{"compound": "CaY3Zr2N6(1 0 0) surface", "space_group": "C2/m, monoclinic", "system": "14.2 Å slab", "method": "HSE12s", "density of electronic states g(E) within roughly 0.2 eV on either side of the Fermi level [states/eV per atom]": 0.106}
{"compound": "Mg2LaNbN4", "space_group": "Pmn21, orthorhombic", "system": "Pr-on-La substitution, 1 in every 4 substituted", "method": "TM", "net μ_spin per cell [μ_B]": 2, "maximum local spin moment [μ_B]": 1.862}
{"compound": "Bi3As2Se2", "space_group": "P-1, triclinic", "method": "PBEsol", "cell volume per atom [A^3/atom]": 28.2}
{"compound": "AlSbSe4", "space_group": "C2/m", "system": "neutral Se interstitial, 36-atom cell", "method": "r²SCAN+D3(BJ)", "density of electronic states g(E) within roughly 0.4 eV on either side of the Fermi level [states/eV per atom]": 0.332}
{"compound": "In2Ga4Te3S3", "space_group": "Cm, monoclinic", "system": "atomically thin sheet, 2 monolayers", "method": "vdW-DF3-opt1", "remark": "doubtful", "ionisation energy [eV]": 5.74}
{"compound": "CrFe2Rh3", "space_group": "Cmmm, orthorhombic", "method": "PET-OMat-S (machine-learned potential)", "incompressibility [GPa]": 130}
{"compound": "Zn3Se2S", "space_group": "I-4m2", "method": "r²SCAN", "incompressibility [GPa]": 71}
{"compound": "Ti5Ge(1 0 0) surface", "space_group": "Cmmm, orthorhombic", "system": "3.9 Å slab", "method": "r²SCAN+SOC", "remark": "doubtful: it includes the strain energy of another functional's geometry", "surface formation energy [J m⁻²]": 1.76}
{"compound": "CaC4O4", "space_group": "I41/amd", "system": "neutral C vacancy (2-fold site), 36-atom cell, from the pure elements", "method": "r²SCAN+D3(BJ)", "energy of formation [eV]": 1.34}
{"compound": "InGaO2", "space_group": "R-3m", "method": "r²SCAN", "lattice constant a [Å]": 2.988, "c-axis length [Å]": 19.59, "volumetric mass density [g/cm³]": 7.119, "mean nearest-neighbour (NN) spacing [Å]": 2.063, "shortest interatomic distance [Å]": 1.999}
{"compound": "Bi2Se3", "space_group": "R-3c", "system": "neutral Bi-on-Se antisite, 30-atom cell, Se-rich", "method": "LDA", "remark": "doubtful: it includes the strain energy of another functional's geometry", "energy of formation [eV]": 1.96}
{"compound": "Mo2VO6(0 0 1) surface", "space_group": "P42/mnm, tetragonal", "system": "12.5 Å slab", "method": "HSE06", "remark": "doubtful: the cell's symmetry or starting geometry may have kept it from a lower structure", "maximum local spin moment [μ_B]": 1.778}
{"compound": "CaInO2Cl", "space_group": "C2/m, monoclinic", "system": "neutral Cl vacancy, 30-atom simulation cell, with respect to the elemental phases", "method": "optB86b-vdW", "remark": "doubtful: it includes the strain energy of another functional's geometry", "energy of formation [eV]": 4.22}
{"compound": "MgY3Ir3Zn2(0 1 0) surface", "space_group": "Amm2, orthorhombic", "system": "18.3 Å slab", "method": "HSE12s", "remark": "doubtful: it includes the strain energy of another functional's geometry", "surface formation energy [J m⁻²]": 1.41}
{"compound": "Y5InAl4", "space_group": "P4/mmm, tetragonal", "method": "LDA", "remark": "doubtful: it includes the strain energy of another functional's geometry", "E_f [eV per atom]": -0.48}
{"compound": "cubic antiperovskite copper palladium nitride", "system": "Pb-on-Pd substitution, 1 in every 8 substituted", "method": "HSE06", "substitutional energy [eV]": 2.64}